Simulation summary

Crystal	Symmetry	Theory	Result
cubic Cu$_{3}$B$_{7}$O$_{13}$Br	-	r2SCAN	magnetization M 0.00 μB per atom
InZrSbO6	P321	r2SCAN+rVV10	magnetization M 0.00 μB per atom
orthorhombic Ni3 O5 Zr1	Pmma	r2SCAN+U	maximum on-site magnetic moment 1.66 μB; saturation magnetization 0.00 T; ferromagnetic stabilization energy relative to the lowest competing magnetic order -108 meV per magnetic atom
orthorhombic Bi2 Cu2 O5	Pna2$_{1}$	r2SCAN+rVV10	magnetization M 0.00 μB per atom